A Ga dopant on a Si site (site 1 of 2) in C5Mo2Si2Ti [P3m1, No. 156] (1 in 8) was studied in r2SCAN, where its lattice constant a equals 3.182 Å, its lattice constant c equals 13.67 Å, its mean distance from the doped site to its 4 nearest neighbours equals 2.051 Å and its change in volume per atom equals 0.946 %.
Within LDA, the (100) surface of Ta2NbGa2 [P4/mbm] (3.4 Å film) (remark: doubtful: it includes the strain energy of another functional's geometry) is found to have a surface energy of 2.78 J/m2.
Within PBEsol, Ag8Pd3 (001) [C2/m, No. 12] (9.8 Å film) is found to have a density of states within about 0.2 eV of the Fermi level of 0.301 states/eV per atom.
Within LAK, Al2O9SnSr3 [P-3m1, No. 164] is found to have a density of states within about 0.4 eV of the Fermi level of 0.564 states/eV per atom.
Within HSE06, BiCu2GeHf2SbSi [I212121, No. 24] (remark: doubtful: it includes the strain energy of another functional's geometry) is found to have an energy of mixing from Hf2Cu2GeSiSb2 and Hf2Cu2GeSiBi2 in the P-4m2 structure of 4.100 meV/atom.
InGa3N2As2 [Pm] was studied in BEEF-vdW, where its density of states within about 0.4 eV of the Fermi level equals 0.099 states/eV per atom.
Be2MgS3 [Cc, No. 9] was studied in r2SCAN, where its formation energy equals -1.32 eV/atom.
Be2P2Sr [I4/mmm, No. 139] was studied in PBEsol (remark: doubtful), where its hole mass (harmonic mean over directions) equals 0.191 m_e.
A Ru dopant on a Ti site (site 2 of 3) in titanium(III) sulfide [R-3, No. 148] (1 in 12) was studied in r2SCAN, where its density of states within about 0.4 eV of the Fermi level equals 0.580 states/eV per atom.
Within PET-OMAD-S (machine-learned potential), Cu12GaGe3 [Fmm2, No. 42] is found to have a bulk modulus of 126 GPa.
AlBaFSi (100) [P4/nmm, No. 129] (4.2 Å film) was studied in HISS, where its electron affinity equals 2.83 eV.
Within LDA, Mo2TaTi (110) [P4mm, No. 99] (11.1 Å film) is found to have a work function of 4.76 eV.
Within r2SCAN+rVV10, the (100) surface of VFePtPd [I-4m2] (3.8 Å film) is found to have a magnetic moment of 1.49 μB/atom.
A (010) film of PtNi2 (about 11 Å thick, with Pd for the outermost Ni) was studied in HISS (remark: doubtful: the cells may be in different spin or electronic states, so their differences needn't come from the stated change), where its magnetic moment equals 0.68 μB/atom.
Within SevenNet-l3i5 (machine-learned potential), AuGeZn [F-43m, No. 216] is found to have a volume of 19.6 Å³/atom.
Hg5S2Te3 (100) [I-4m2, No. 119] (6.7 Å film) was studied in LDA (remark: doubtful: it includes the strain energy of another functional's geometry), where its surface energy equals 0.28 J/m2.
A neutral Zn vacancy in Pd6WZn [P4/mmm, No. 123] (32-atom cell) was studied in PBEsol, where its density of states within about 0.4 eV of the Fermi level equals 0.534 states/eV per atom.
Within HSE06, AgBi3O4Br2 [Amm2] is found to have a lattice constant a of 5.537 Å, a lattice constant b of 5.552 Å and a lattice constant c of 12.79 Å.
A (100)-oriented film of RhSiTi (about 12 Å thick, with Ta for the outermost Ti) was studied in BEEF-vdW, where its work function equals 4.05 eV.
Within PBEsol, LaN2 (010) [C2/c, No. 15] (6.1 Å film) is found to have a density of states within about 0.2 eV of the Fermi level of 0.537 states/eV per atom.
Within WC, a Si dopant on a C site in C2PS3Y6 [C2/m, No. 12] (1 in 6) is found to have a density of states within about 0.4 eV of the Fermi level of 0.178 states/eV per atom.
Within LDA, a neutral vanadium vacancy (next to 12 V and 2 Zn) in V8Zn [I4/mmm, No. 139] (27-atom cell, Zn-rich) (remark: doubtful: it includes the strain energy of another functional's geometry) is found to have a formation energy of 2.85 eV.
CrIr (101) [P4/mmm, No. 123] (6.4 Å film) was studied in PBEsol+SOC (remark: doubtful), where its density of states within about 0.2 eV of the Fermi level equals 1.194 states/eV per atom, its largest spin moment on one atom equals 1.579 μB and its largest orbital moment on one atom, in size equals 0.061 μB.
Within HSE06, a neutral H vacancy (site 1 of 2) in AcFeH6Na [P3m1, No. 156] (27-atom cell, from the pure elements) (remark: doubtful: it includes the strain energy of another functional's geometry) is found to have a formation energy of 1.35 eV.